Computed values

Within r2SCAN+SOC, Zr substituting for Hf in MgHfPt2Bi2 (Fdd2) (1 in 4) (remark: doubtful: it includes the strain energy of another functional's geometry) is found to have a substitution energy E_sub of -0.27 eV.
Within DFT-PBEsol, the (110) surface of NiAu4Zn3 (P4/mmm) (8.8 Å film) (remark: doubtful) is found to have a density of states within about 0.2 eV of the Fermi energy of 0.397 states/eV per atom.
Within DFT-r2SCAN, a (100) slab of RhPd2Cu5 intermetallic (I4/mmm, No. 139) (film 9.5 angstroms in thickness) is found to have a specific surface energy of 1.79 J/m^2.
TaW8 intermetallic (I4/mmm, No. 139) was studied in DFT-PBEsol, where its formation energy per atom equals -0.05 eV atom⁻¹.